Simulation summary

Calculations on AlBP₂ [P3m1, no. 156] (in the GaBP₂ lattice) with DFT-PBEsol (remark: without LO-TO splitting) yield an ω_max(Γ) of 742 cm⁻¹.